Simulation summary

Sc2Si (#62)
functional: r2SCAN
ρ: 3.19 g/cc
energy above the lowest-energy combination of other phases: 58 meV/atom
E_coh per atom: 4.90 eV/atom
density of states at the Fermi level: 0.45 per eV per atom

CsCl-type MgTb
functional: r2SCAN
ρ: 5.53 g/cc
energy above the lowest-energy combination of other phases: -21 meV/atom
density of states at the Fermi level: 1.31 per eV per atom

MgNi2F6 (P-31m)
functional: r²SCAN+U
ρ: 4.35 g/cc
energy above the lowest-energy combination of other phases: 28 meV/atom

Mo3Ta5 (#123)
functional: r2SCAN
ρ: 14.60 g/cc
energy above the lowest-energy combination of other phases: -1 meV/atom
E_coh per atom: 7.21 eV/atom
density of states at the Fermi level: 0.88 per eV per atom

GaIrLi2 (#216)
functional: r2SCAN
ρ: 8.74 g/cc
energy above the lowest-energy combination of other phases: -8 meV/atom
E_coh per atom: 3.73 eV/atom
density of states at the Fermi level: 0.27 per eV per atom

Sn(OH)Br (C2/m)
functional: r²SCAN+rVV10
ρ: 4.88 g/cc
energy above the lowest-energy combination of other phases: 6 meV/atom
E_coh per atom: 3.61 eV/atom

Cd3Au2Ba (#12)
functional: r2SCAN
ρ: 9.36 g/cc
energy above the lowest-energy combination of other phases: 39 meV/atom
E_coh per atom: 2.47 eV/atom
density of states at the Fermi level: 0.38 per eV per atom

Ag2BaAs2 (#139)
functional: r2SCAN
ρ: 7.09 g/cc
energy above the lowest-energy combination of other phases: 17 meV/atom
E_coh per atom: 3.28 eV/atom
density of states at the Fermi level: 0.31 per eV per atom

Sc5SiSe5 (#12)
functional: r2SCAN
ρ: 4.44 g/cc
energy above the lowest-energy combination of other phases: 1 meV/atom
E_coh per atom: 5.16 eV/atom
density of states at the Fermi level: 0.23 per eV per atom

Ga3Mg5Na2 (#139)
functional: r2SCAN
ρ: 2.76 g/cc
energy above the lowest-energy combination of other phases: 49 meV/atom
E_coh per atom: 2.01 eV/atom
density of states at the Fermi level: 0.30 per eV per atom

Zn4OsSc5 (#123)
functional: r2SCAN
ρ: 6.21 g/cc
energy above the lowest-energy combination of other phases: 12 meV/atom
E_coh per atom: 3.86 eV/atom
density of states at the Fermi level: 0.61 per eV per atom

Hg3TeS2 (#9)
functional: r²SCAN+rVV10
ρ: 7.75 g/cc
energy above the lowest-energy combination of other phases: 43 meV/atom
E_coh per atom: 1.99 eV/atom

KAg3S2 (Fd-3m)
functional: r²SCAN+rVV10
ρ: 5.24 g/cc
energy above the lowest-energy combination of other phases: 21 meV/atom
E_coh per atom: 3.24 eV/atom

Cu2CaSiTeSe3 (#8)
functional: r2SCAN
ρ: 4.83 g/cc
energy above the lowest-energy combination of other phases: 82 meV/atom
E_coh per atom: 3.77 eV/atom

Zn4TeS3 (#215)
functional: r²SCAN+rVV10
ρ: 4.71 g/cc
energy above the lowest-energy combination of other phases: 54 meV/atom
E_coh per atom: 3.12 eV/atom

CsErS2 (R-3m)
functional: HSEsol
ρ: 5.51 g/cc
energy above the lowest-energy combination of other phases: -75 meV/atom

HfY4N5 (#87)
functional: r2SCAN
ρ: 7.23 g/cc
energy above the lowest-energy combination of other phases: 12 meV/atom
E_coh per atom: 6.65 eV/atom
density of states at the Fermi level: 0.14 per eV per atom

Re6Pr4O19 (#197)
functional: r2SCAN
ρ: 9.06 g/cc
energy above the lowest-energy combination of other phases: -1 meV/atom
density of states at the Fermi level: 0.10 per eV per atom

NpIrSn (Amm2)
functional: r2SCAN
ρ: 14.04 g/cc
energy above the lowest-energy combination of other phases: -110 meV/atom
E_coh per atom: 5.67 eV/atom
density of states at the Fermi level: 0.69 per eV per atom

V2MgCuO7 (#13)
functional: r²SCAN+U
ρ: 3.69 g/cc
energy above the lowest-energy combination of other phases: 11 meV/atom

MoV5 (#164)
functional: r2SCAN
ρ: 7.05 g/cc
energy above the lowest-energy combination of other phases: 3 meV/atom
E_coh per atom: 4.89 eV/atom
density of states at the Fermi level: 1.12 per eV per atom

GaScZnO4 (#91)
functional: r²SCAN+rVV10
ρ: 5.27 g/cc
energy above the lowest-energy combination of other phases: 43 meV/atom
E_coh per atom: 5.53 eV/atom

CaGeTe2 (#123)
functional: r²SCAN+rVV10
ρ: 5.19 g/cc
E_coh per atom: 3.72 eV/atom

Mn3GeC (#221)
functional: r2SCAN
ρ: 7.76 g/cc
E_coh per atom: 4.09 eV/atom